Calculated properties

We ran DFT (LDA) on LaRh2In2B [P4/mmm] (on the lattice of LaCo2In2B) and found that its DOS near E_F (about ±0.2 eV) is 0.866 states/eV per atom.

We ran DFT (r2SCAN) on Hf2ZrN [Immm] and found that its DOS near E_F (about ±0.2 eV) is 0.533 states/eV per atom and its mean magnitude of the group velocity on the Fermi surface is 3.436 10⁵ m/s.

We ran DFT-PBEsol on CaCo2SiSb [I4mm] (+2.4% equibiaxial strain in (001), other strain components zero) and found that its DOS near E_F (about ±0.2 eV) is 0.761 states/eV per atom, its strain-induced change in total energy is 13.56 meV/atom and its avg. in-plane stress (+ = tension) is 5.015 GPa.

When Hf3Te [Pm-3n] is calculated with DFT (LDA), the DOS near E_F (about ±0.2 eV) is 1.142 states/eV per atom.

When Ba4Zn [I4/m] is calculated with BEEF-vdW, the DOS near E_F (about ±0.2 eV) is 1.347 states/eV per atom.

We ran hybrid DFT (HSE06) on YTiC [P4/nmm] (in the YTiO lattice) and found that its DOS near E_F (about ±0.2 eV) is 0.439 states/eV per atom.

We ran optB88-vdW on Sn3TeS3Se2 [P3m1] and found that its DOS near E_F (about ±0.2 eV) is 0.182 states/eV per atom.

When Ba2ZnSbO6 [Fm-3m] (in the Ba2MgSbO6 lattice) is calculated with DFT-PBEsol, the DOS near E_F (about ±0.2 eV) is 0.955 states/eV per atom.